Within DFT (r2SCAN), SnIn3Ag8 [R3m, rhombohedral] is found to have a lattice constant a of 5.555 Å, a lattice constant c of 27.11 Å, a density of 9.119 g/cm³, a mean distance to the nearest neighbour of 2.916 Å, a shortest distance from In to its first shell of neighbours of 3.204 Å and a longest distance from In to its first shell of neighbours of 3.426 Å. In4LiY5 [P4/mmm, tetragonal] was studied in BLYP, where its density of states within about 0.2 eV of the Fermi level equals 0.738 states/eV per atom.